- CoNi3Pd4 (R-3m, No. 166): EAM (force field) shear modulus (Hill average) 52.76 GPa, Young's modulus (Hill average) 143.0 GPa, elastic constant C11 249.8 GPa, elastic constant C12 127.8 GPa, elastic constant C13 113.0 GPa, elastic constant C33 271.6 GPa
- SrCaC2H4O6Cl2 (Cm, No. 8): DFT-PBEsol formation energy -1.76 eV per atom
- hexagonal-diamond germanium, neutral Ge_i, 48 atoms/cell: DFT-PBEsol largest shift of a host atom 0.090 Å
- Pb6Zn2S3Se5 (Pm, No. 6): DFT-r2SCAN lattice constant a 7.235 Å, lattice constant b 4.176 Å, lattice constant c 14.75 Å
- L12 HfAl3 (Pm-3m): DFT-PBEsol density of states within about 0.2 eV of the Fermi level 0.445 states/eV per atom
- B2 ruthenium monosilicide, (110) surface, 10.4 Å slab: DFT-PBE surface energy 1.63 J/m²
- MnCuCdAl (P4mm, No. 99): MACE-MPA-0 (machine-learned potential) lowest optical phonon at the zone centre (negative if imaginary) 98.25 cm⁻¹
- SnSi2Ge3 (P3m1, No. 156): DFT-PBEsol (remark: doubtful) density of states within about 0.2 eV of the Fermi level 0.064 states/eV per atom
- Na2ZnTaO4 (P-6m2, No. 187), neutral Na_Zn, 32 atoms/cell: DFT-r2SCAN density of states within about 0.4 eV of the Fermi level 0.096 states/eV per atom
- aluminum(III) oxide (Al2O3) (R-3, No. 148), neutral H_i, oxygen-rich, 70 atoms/cell: DFT (LDA) (remark: doubtful: it includes the strain energy of another functional's geometry) formation energy 3.66 eV
- TiIrSi2 (P21/m, No. 11): DFT-PBE (remark: doubtful: it includes the strain energy of another functional's geometry) formation energy -0.61 eV per atom
- sphalerite-type cadmium(II) telluride: DFT-HSE06 calculated band gap 1.36 eV; vs measured: band gap = 1.45 eV (298 K)